* AuCu3-type ScPd₃, Al on the Pd site (Al_Pd), sublattice concentration 1/24: PBEsol (remark: doubtful) energy of substitution -1.5 eV
* antiperovskite Sr3SnO [Pm-3m], Sb substituting for Sn, 1 in 7: PBEsol energy of substitution -0.4 eV
* PtCuAl₄ [I422, tetragonal], Sn on the Al site (Sn_Al), sublattice concentration 1/16: PBEsol (remark: doubtful: it includes the strain energy of another functional's geometry) energy of substitution 0.5 eV
* Si₃C [P4̄m2, tetragonal], P on the Si site (P_Si) (next to 4 Si), doped at 1 in 24, biaxially strained by +1.2% in the (001) plane: PET-OMat-S (machine-learned potential) energy of substitution -0.8 eV
* SiO₂ (silicon dioxide) [P2₁, monoclinic], Al on the Si site (Al_Si) (site 2 of 2), sublattice concentration 1/12: PET-OMat-S (machine-learned potential) energy of substitution 1.7 eV
* HZn₂AsO₅ [P1̄, triclinic], Si on the As site (Si_As), sublattice concentration 1/4: PBEsol energy of substitution -2.4 eV
* ordered Sn₀.₅Ge₀.₅ [P6₃mc, hexagonal], Al on the Sn site (Al_Sn), sublattice concentration 1/18: PBEsol energy of substitution 0.0 eV
* TiMoS4 [P-6m2], Cl substituting for S (next to 3 Mo), 1 in 16: PBE+D3(BJ) energy of substitution 0.6 eV
* hexagonal lanthanum(III) oxide, N on the O site (N_O) (6-fold site), doped at 1 in 18, biaxially strained by +1% in the (0001) plane: PBE energy of substitution 5.3 eV
* NbMoN₂ [P6̄m2, hexagonal], W on the Nb site (W_Nb), sublattice concentration 1/8: PBEsol energy of substitution 1.7 eV
* Hf₂VTiSi₄ [Pm, monoclinic], Sc on the vanadium site (Sc_V), sublattice concentration 1/4: r²SCAN (remark: doubtful: it includes the strain energy of another functional's geometry) energy of substitution -1.1 eV
* ordered Sn₀.₂₅Ge₀.₃₇₅Si₀.₃₇₅ [P1, triclinic], Al on the Sn site (Al_Sn) (next to 3 Si and 1 Sn), sublattice concentration 1/8: r²SCAN+rVV10 energy of substitution 0.2 eV
* Hf2ZrTiO8 [I-4], Cu substituting for Ti, 1 in 4: PET-OMat-S (machine-learned potential) energy of substitution 9.7 eV
* Pt [Fm-3m], Li substituting for Pt, 1 in 27: PBEsol energy of substitution -1.7 eV
* ordered GaAs₀.₂₅P₀.₇₅ [P4̄3m, cubic], Sb on the As site (Sb_As), sublattice concentration 1/4: PBE (remark: doubtful: it includes the strain energy of another functional's geometry) energy of substitution 0.8 eV
* β-germanium(IV) nitride [P6₃/m, hexagonal], Ga on the Ge site (Ga_Ge), sublattice concentration 1/12: r²SCAN (remark: doubtful: it includes the strain energy of another functional's geometry) energy of substitution 0.8 eV
* ordered Hf₀.₂₅Zr₀.₂₅Ti₀.₅Se₂ [Pmm2, orthorhombic], Al on the Ti site (Al_Ti) (site 1 of 2), sublattice concentration 1/4: revPBE (remark: doubtful: it includes the strain energy of another functional's geometry) energy of substitution 1.5 eV
* ScAgSn [P31m, trigonal], In on the Sn site (In_Sn) (next to 6 Ag and 3 Sc), sublattice concentration 1/9: MACE-MPA-0 (machine-learned potential) energy of substitution 0.3 eV
* ordered Mg₀.₅Cd₀.₂₅Zn₀.₂₅O [P4/mmm, tetragonal], P on the O site (P_O) (next to 2 Cd and 4 Mg), sublattice concentration 1/16: PBEsol energy of substitution 6.6 eV
* Ta₃WN₄ [P6̄m2, hexagonal], Mo on the W site (Mo_W), sublattice concentration 1/4: SCAN (remark: doubtful: it includes the strain energy of another functional's geometry) energy of substitution -0.6 eV
* YSc₂InN₄ [I4̄m2, tetragonal], Hf on the Sc site (Hf_Sc) (site 1 of 2), sublattice concentration 1/8: PBE (remark: doubtful) energy of substitution 0.1 eV
* Pt₃Al [I4/mcm, tetragonal], Ge on the Al site (Ge_Al), sublattice concentration 1/8: r²SCAN (remark: doubtful: it includes the strain energy of another functional's geometry) energy of substitution 1.6 eV
* LiRuN [P6₃mc, hexagonal], Mn on the Ru site (Mn_Ru), 1 in every 8, with +1.6% equibiaxial strain parallel to (0001) in the ordered crystal's frame: r²SCAN (remark: doubtful: it includes the strain energy of another functional's geometry) energy of substitution -0.1 eV
* ordered AgGaTe₀.₅Se₁.₅ [Fmm2, orthorhombic], Pb on the Ga site (Pb_Ga), sublattice concentration 1/8: PBE+D3(BJ) (remark: doubtful: it includes the strain energy of another functional's geometry) energy of substitution 1.0 eV
* 4H-SnS2 [P63mc], Br substituting for S (site 1 of 2), 1 in 16: PBE+D3(BJ) energy of substitution 0.0 eV
* Ti₃CrN₄ [P4/mmm, tetragonal], B on the N site (B_N) (next to 6 Ti), sublattice concentration 1/16: PBEsol energy of substitution 2.9 eV
* In₃GaBr₃ [Pm3̄m, cubic], Al on the Ga site (Al_Ga), sublattice concentration 1/4: PBE energy of substitution 0.4 eV
* Si (elemental silicon) [P1̄, triclinic], substitutional B (B_Si) (site 2 of 4), sublattice concentration 1/32: SCAN (remark: doubtful: it includes the strain energy of another functional's geometry) energy of substitution 1.3 eV
* langasite-type Ba₃Zn₃P₂TeO₁₄, Ge on the P site (Ge_P), sublattice concentration 1/4: PBE energy of substitution 4.8 eV
* ordered Ge₀.₅Si₂.₅N₄ [Pm, monoclinic], C on the N site (C_N) (site 6 of 8), sublattice concentration 1/24: PBE+D3(BJ) (remark: doubtful: it includes the strain energy of another functional's geometry) energy of substitution 3.4 eV
* NbWSe₃Te [P3m1, trigonal], Ta on the W site (Ta_W), sublattice concentration 1/4: rVV10 energy of substitution -1.0 eV
* Hf₂TiC₃ [P3̄m1, trigonal], vanadium on the Ti site, sublattice concentration 1/4: PET-OMat-S (machine-learned potential) energy of substitution 1.0 eV